DFT results

At the DFT (r2SCAN) level, Fe dissolved in ScAl [Pm3̄m] (Δμ_i ≤ 0 and vacancy E_f ≥ 0 as the only bounds on the rich limits, no limits from other compounds) (remark: this method missed its lab check; may not be converged with the cell's size; this route is in doubt) shows an equilibrium activation energy of diffusion by Sc vacancies, from its most stable site (Sc-rich) of 4.29 eV and an equilibrium activation energy of diffusion by Sc vacancies, from its most stable site (Al-rich) of 1.51 eV.